{"formula": "WCuAl2", "sg": "P4/mmm", "xc": "OFR2", "DOS near EF (about ±0.2 eV) [states/eV per atom]": 0.667, "average Fermi velocity [10⁵ m/s]": 3.501}
{"formula": "TlBa2SbO6", "sg": "I4/m", "case": "at 8 GPa", "xc": "HSE06", "lowest Γ-point phonon frequency excluding acoustic modes (imaginary reported as negative) [1/cm]": 51.54}